Calculated properties

(100)-oriented TiN with 5.6 × 10¹⁴ chlorine atoms/cm² added to its bare surface, recoil ejection of TiCl from the surface, kick along the outward normal to the group TiCl as a whole, which has 5 Ti-N bonds to the surface and whose Ti lies 2.25 Å below the highest atom, 0.71 nm² cell at 0 K / r2SCAN molecular dynamics (remark: not checked against measurements) / outward kinetic energy left to the TiCl once it has escaped (estimated after a recoil of 8.294 eV): 0.05 eV / outward kinetic energy left to the TiCl once it has escaped (estimated after a recoil of 8.789 eV): 0.64 eV / outward kinetic energy left to the TiCl once it has escaped (estimated after a recoil of 11.55 eV): 3.19 eV